Within PBEsol on HSE06 geometries, the indium-tellurium pair (In(Si)–Te(Si)) in diamond cubic silicon (Fd3̄m) (charge 0, spin 1/2, about C3v symmetry, nucleus: Si with 4 Si at 2.36 Å, 4.27 Å from the atom with the most spin, mean of 3 alike) (remark: the cell is far too small for this state) is found to have a net unpaired spin inside the atomic Voronoi polyhedron of 0.004 electrons.
Platinum on the aluminum site (Pt(Al)) in wurtzite aluminum nitride (q = -2, S = 1/2, approximately C1 symmetry) was studied in PBEsol on HSE06 geometries, where its sum of Al atomic spin populations equals 0.08 electrons, its sum of N atomic spin populations equals 0.39 electrons and its sum of Pt atomic spin populations equals 0.53 electrons.
Within r²SCAN, aluminum diffusing interstitially in titanium monosilicide (Pnma) (b < c < a) is found to have a Bader charge of Al in the lowest-energy configuration of 1.04 e, a magnetic moment of Al in the lowest-energy state of 0 μB, a relaxation volume in the lowest-energy state of 21.2 Å^3, a d_min(Al-Si) in the lowest-energy configuration of 2.35 angstrom and a d_min(Al-Ti) in the lowest-energy configuration of 2.62 angstrom.
Rh growth on Rh(100) by thermal ALD with sequential exposures to Rh(hexafluoroacetylacetonate)(CO)₂ and CH₃OH (doses: 10 Pa for 2 s then 100 Pa for 10 s, with 5 s purges, hfac: hexafluoroacetylacetonate) was studied in a mean-field microkinetic model on optB88-vdW//rev-vdW-DF2 (worse than guessing on published processes) (remark: this model missed its lab check; the model has no sink for the precursor's carbon, so any that stays limits growth; no growth of Rh, with solid C favoured; that may be false, as this functional puts deposition too far uphill), where its net number of Rh atoms deposited per unit area per cycle at 100 °C equals 0.00 atoms/nm², its net number of Rh atoms deposited per unit area per cycle at 200 °C equals 0.00 atoms/nm², its net number of Rh atoms deposited per unit area per cycle at 300 °C equals 0.00 atoms/nm² and its net number of Rh atoms deposited per unit area per cycle at 400 °C equals 0.00 atoms/nm².
Within RPBE, Ge diffusion along the Σ7 (21-30)[0001] symmetric tilt grain boundary in hcp Ru (remark: the same calculation in r2SCAN missed its lab check) is found to have an E_m of the substitutional Ge–Ru vacancy pair along [0001] of 2.03 eV, an E_m of the substitutional Ge–Ru vacancy pair along [45̄10] of 2.46 eV and a migration activation energy E_m of interstitial(cy) Ge parallel to [0001] of 0.92 eV.
Bi on the Al site in α-Al₂O₃ (net spin 0 μB at charge 0 and 1 μB at charge -1) was studied in HSE, where its acceptor level (0/-1) above E_v equals 7.04 eV and its acceptor level (0/-1) below E_c equals 1.07 eV.
The reaction AsCl3(g) → AsCl2* + Cl* (dissociative adsorption; the two halves go to the two atoms of one dimer) at whichever two nearby dimer atoms give the lowest path (bare Ge and bare Ge) on clean Ge(001)-2×1 (2.56 nm² cell) was studied in HSE06-D3(BJ)//r²SCAN+rVV10 (remark: not checked against measurements), where its E_ads of the unreacted molecule (negative = bound) equals -0.73 eV and its reaction energy with the separated reactants as the zero of energy, to the product equals -2.70 eV.
Bromine on the oxygen site (Br(O)) in cubic indium oxide (charge +2, spin 1/2, about C1 symmetry, nucleus: In with 6 O at 2.11 to 2.27 Å, 2.27 Å from the atom with the most spin) was studied in PBEsol on HSE06 geometries, where its indium-115 quadrupole coupling constant eQV_zz/h equals 136 MHz and its net unpaired spin inside the atomic Voronoi polyhedron equals -0.004 electrons.
Within r²SCAN+rVV10, the band of the symmetric C-H stretch of CH3 bonded to Si (3 modes per cell) at the reacting site after the step SiMe3(NMe2) → SiMe3* + NMe2* on uncovered InP(110) (cell area 1.5 nm²) (remark: the product may have lower forms) is found to have an average length of the stretching bonds of 1.095 angstrom and a longitudinal interatomic force constant (Cartesian IFC) of the bond of 29.7 eV/Å².
the reaction Al(N(CH3)2)2(Cp)* → Al(N(CH3)2)2* + (Cp)* on Al/Cu-terminated θ-CuAl2(101) was studied in harmonic transition-state theory on rev-vdW-DF2 (remark: this method missed its lab check on barriers; the saddle has no imaginary mode on a rigid slab), where its base-10 logarithm of the per-site reverse rate constant in s⁻¹ at 300 °C and unit coverages equals 10.0 and its log10 of the reaction probability per incident gas molecule at 300 °C equals 0.0.
Within HSE06 ΔSCF on r²SCAN+rVV10 geometries, an O atom (bonded to C, and to Zr of the surface) of intact adsorbed CF3COOH on clean monoclinic ZrO₂(1̄11) surface (adsorption density 0.75 nm⁻²) (remark: its lab check passed, but had no case like this; at best metastable, as a reacted form is lower; a bond of the surface opens) is found to have an O 1s binding energy (referenced to the vacuum level of the adsorbate-free surface, calibrated to one measured line) of 536.45 eV and an E_B(O 1s) − E_B(substrate O 1s) of 1.27 eV.
The 21 O atoms (those within 4 Å of the defect) at an O vacancy with one H 4.1 Å away (charge +1; as H on metal; the missing O was bonded to 3 Ga; the metals nearest to the vacant site are Ga at 2.2 Å, Ga at 2.6 Å, Ga at 2.9 Å, Ga at 3.1 Å and Ga at 3.1 Å) in a-In-Ga-O (cation ratio In:Ga = 1:5) was studied in r²SCAN (remark: not checked against measurements; a learned potential made the glass; without the cell's charged background, about 0.2 eV higher per unit of positive charge), where its mean O 1s binding energy shift in the initial-state approximation, relative to the same atoms without the defect equals -0.04 eV.
Within HSE06-D3(BJ)//r²SCAN+rVV10 with a ωB97M-V cluster correction, the reaction O-SiH2(NHtBu)* + MeOH → O-SiH2(OMe)* + tBuNH2 (co-reactant's ligand exchange; following O-H* + SiH2(NHtBu)2 → O-SiH2(NHtBu)* + tBuNH2; the grafted Si is bonded to one O of the surface) on α-cristobalite SiO2(101) with 4.9 single silanols per nm² (1.63 nm² cell) (remark: r2SCAN+rVV10 missed its lab check on barriers; a higher saddle may lie on the way; the by-product is still bonded; the saddle covers only part of the step) is found to have a back-reaction barrier from the surface-bound products of 0.21 eV.
interstitial H near the interface of orthorhombic HfO2(100) on amorphous Al2O3 (0.2 Å into the amorphous Al2O3 from interface 1, bonded to 1 O at charge +1, bonded to 2 Al at charge -1, Fermi level at the VBM of orthorhombic HfO2, against H2 molecules) was studied in HISS (remark: one site in one model; the H stays a proton, with its electrons on the stack's own atoms; not checked against measurements), where its defect formation energy E_f for q = 0 equals 2.42 eV.
Si3Ge (P-4m2) with P on 1.04% of the Si sites (3.8×10²⁰ cm⁻³) (ordered alloy, periodic array of neutral dopants, site beside 4 Si, at the undoped r2SCAN lattice, site symmetry -42m, no spin-orbit coupling) was studied in LAK on r²SCAN geometries (remark: not checked against measurements; another form is close in energy, and other methods may prefer it), where its free electrons per dopant equals 1.
A surface Ni atom (bonded to 9 Ni, and to N of the adsorbate; 0.1 Å above the adsorbate-free surface's top heavy atom) beside the adsorbed product of the step NH3 → NH2* + H* (NH3 dissociates at a bond to H) on bare Ni(111) slab (adsorption density 1.20 nm⁻²) was studied in r²SCAN on r²SCAN+rVV10 geometries (remark: the product may have lower forms), where its Bader charge on Ni in the ground state equals 0.17 e, its Ni Bader charge (core-hole state, incl. hole charge) equals 0.28 e, its site-resolved Ni spin moment in the electronic ground state equals 0.66 μB and its on-site spin magnetic moment μ_s of Ni (XPS final state, with core hole) equals -0.01 μB.